Y3AlO6 (space group Cmc21) by DFT-r2SCAN → Y RMS displacement per axis at 298 K 0.064 Å, Al RMS displacement per axis at 298 K 0.064 Å, O RMS displacement per axis at 298 K 0.076 Å
PtN2 (space group Pa-3) by DFT-r2SCAN → Pt RMS displacement per axis at 298 K 0.037 Å, N RMS displacement per axis at 298 K 0.050 Å
Sr2NiSbO6 (space group I4/m) by r2SCAN+U → Sr RMS displacement per axis at 298 K 0.079 Å, Ni RMS displacement per axis at 298 K 0.059 Å, Sb RMS displacement per axis at 298 K 0.053 Å, O RMS displacement per axis at 298 K 0.089 Å
YTiSbO6 (space group P312) by DFT-r2SCAN → Y RMS displacement per axis at 298 K 0.072 Å, Ti RMS displacement per axis at 298 K 0.071 Å, Sb RMS displacement per axis at 298 K 0.060 Å, O RMS displacement per axis at 298 K 0.078 Å
monoclinic Y2O3 (space group C2/m) by DFT-r2SCAN → Y RMS displacement per axis at 298 K 0.068 Å, O RMS displacement per axis at 298 K 0.082 Å
Mn3Cr2Si3O12 garnet by r2SCAN+U → Mn RMS displacement per axis at 298 K 0.088 Å, Cr RMS displacement per axis at 298 K 0.056 Å, Si RMS displacement per axis at 298 K 0.058 Å, O RMS displacement per axis at 298 K 0.074 Å
Ho2NiB4O10 (space group P21/c) by r2SCAN+U → Ho RMS displacement per axis at 298 K 0.055 Å, Ni RMS displacement per axis at 298 K 0.058 Å, B RMS displacement per axis at 298 K 0.058 Å, O RMS displacement per axis at 298 K 0.062 Å
NaLa2OsO6 (space group P21/c) by DFT-r2SCAN → Na RMS displacement per axis at 298 K 0.087 Å, La RMS displacement per axis at 298 K 0.078 Å, Os RMS displacement per axis at 298 K 0.060 Å, O RMS displacement per axis at 298 K 0.090 Å
Cu2ZnMnS4 (space group I-42m) by DFT-r2SCAN → Cu RMS displacement per axis at 298 K 0.120 Å, Zn RMS displacement per axis at 298 K 0.118 Å, Mn RMS displacement per axis at 298 K 0.107 Å, S RMS displacement per axis at 298 K 0.107 Å
La2CoGaO6 (space group R-3) by r2SCAN+U → La RMS displacement per axis at 298 K 0.070 Å, Co RMS displacement per axis at 298 K 0.053 Å, Ga RMS displacement per axis at 298 K 0.059 Å, O RMS displacement per axis at 298 K 0.087 Å
SrFe3(P2O7)2 (space group P21/c) by r2SCAN+U → Sr RMS displacement per axis at 298 K 0.093 Å, Fe RMS displacement per axis at 298 K 0.078 Å, P RMS displacement per axis at 298 K 0.068 Å, O RMS displacement per axis at 298 K 0.089 Å
Ba3Co2RuO9 (space group Cm) by r2SCAN+U → Ba RMS displacement per axis at 298 K 0.085 Å, Co RMS displacement per axis at 298 K 0.061 Å, Ru RMS displacement per axis at 298 K 0.059 Å, O RMS displacement per axis at 298 K 0.087 Å
cubic BaSnO3 (space group Pm-3m) by DFT-r2SCAN → Ba RMS displacement per axis at 298 K 0.073 Å, Sn RMS displacement per axis at 298 K 0.050 Å, O RMS displacement per axis at 298 K 0.090 Å
YNiAl2 (space group Cmcm) by DFT-r2SCAN → Y RMS displacement per axis at 298 K 0.077 Å, Ni RMS displacement per axis at 298 K 0.074 Å, Al RMS displacement per axis at 298 K 0.080 Å
MgIn6WO12 (space group P-1) by r2SCAN+U → Mg RMS displacement per axis at 298 K 0.072 Å, In RMS displacement per axis at 298 K 0.066 Å, W RMS displacement per axis at 298 K 0.059 Å, O RMS displacement per axis at 298 K 0.077 Å
Zn3GaRhO6 (space group R3m) by DFT-r2SCAN → Zn RMS displacement per axis at 298 K 0.081 Å, Ga RMS displacement per axis at 298 K 0.068 Å, Rh RMS displacement per axis at 298 K 0.055 Å, O RMS displacement per axis at 298 K 0.076 Å
GaCrS3 (space group C2/c) by DFT-r2SCAN → Ga RMS displacement per axis at 298 K 0.084 Å, Cr RMS displacement per axis at 298 K 0.073 Å, S RMS displacement per axis at 298 K 0.090 Å
SrRh2Ge2 (space group I4/mmm) by DFT-r2SCAN → Sr RMS displacement per axis at 298 K 0.086 Å, Rh RMS displacement per axis at 298 K 0.072 Å, Ge RMS displacement per axis at 298 K 0.077 Å
BiZn2O2(PO4) (space group Pnma) by DFT-r2SCAN → Bi RMS displacement per axis at 298 K 0.080 Å, Zn RMS displacement per axis at 298 K 0.085 Å, P RMS displacement per axis at 298 K 0.072 Å, O RMS displacement per axis at 298 K 0.101 Å
CaMg5Bi4 (space group P-3m1) by r2SCAN+rVV10 → Ca RMS displacement per axis at 298 K 0.123 Å, Mg RMS displacement per axis at 298 K 0.136 Å, Bi RMS displacement per axis at 298 K 0.116 Å
MnAlIrO6 (space group P-31c) by r2SCAN+U → Mn RMS displacement per axis at 298 K 0.054 Å, Al RMS displacement per axis at 298 K 0.062 Å, Ir RMS displacement per axis at 298 K 0.047 Å, O RMS displacement per axis at 298 K 0.067 Å
ordered Hf0.75Zr0.25S2 (space group R-3m) by r2SCAN+rVV10 → Hf RMS displacement per axis at 298 K 0.102 Å, Zr RMS displacement per axis at 298 K 0.110 Å, S RMS displacement per axis at 298 K 0.099 Å
Cs2KIrO6 (space group Fm-3m) by DFT-r2SCAN → Cs RMS displacement per axis at 298 K 0.131 Å, K RMS displacement per axis at 298 K 0.110 Å, Ir RMS displacement per axis at 298 K 0.087 Å, O RMS displacement per axis at 298 K 0.134 Å
beta-ZrNI by r2SCAN+rVV10 → Zr RMS displacement per axis at 298 K 0.069 Å, N RMS displacement per axis at 298 K 0.077 Å, I RMS displacement per axis at 298 K 0.087 Å
BaB2S4 (space group P21/c) by DFT-r2SCAN → Ba RMS displacement per axis at 298 K 0.116 Å, B RMS displacement per axis at 298 K 0.092 Å, S RMS displacement per axis at 298 K 0.098 Å
Mg2CdZnO4 (space group I-42m) by DFT-r2SCAN → Mg RMS displacement per axis at 298 K 0.085 Å, Cd RMS displacement per axis at 298 K 0.094 Å, Zn RMS displacement per axis at 298 K 0.087 Å, O RMS displacement per axis at 298 K 0.088 Å
TiAsTe (space group Immm) by DFT-r2SCAN → Ti RMS displacement per axis at 298 K 0.067 Å, As RMS displacement per axis at 298 K 0.074 Å, Te RMS displacement per axis at 298 K 0.070 Å
AgAlO2 (space group Pna21) by DFT-r2SCAN → Ag RMS displacement per axis at 298 K 0.129 Å, Al RMS displacement per axis at 298 K 0.080 Å, O RMS displacement per axis at 298 K 0.098 Å
Ca2Fe2O7 (space group Imma) by r2SCAN+U → Ca RMS displacement per axis at 298 K 0.097 Å, Fe RMS displacement per axis at 298 K 0.059 Å, O RMS displacement per axis at 298 K 0.081 Å
CdIn2Se4 (space group P-42m) by r2SCAN+rVV10 → Cd RMS displacement per axis at 298 K 0.136 Å, In RMS displacement per axis at 298 K 0.124 Å, Se RMS displacement per axis at 298 K 0.124 Å
β-Fe2O3 by r2SCAN+U → Fe RMS displacement per axis at 298 K 0.064 Å, O RMS displacement per axis at 298 K 0.071 Å
La3AlCrSe7 (space group P1) by r2SCAN+rVV10 → La RMS displacement per axis at 298 K 0.101 Å, Al RMS displacement per axis at 298 K 0.099 Å, Cr RMS displacement per axis at 298 K 0.100 Å, Se RMS displacement per axis at 298 K 0.103 Å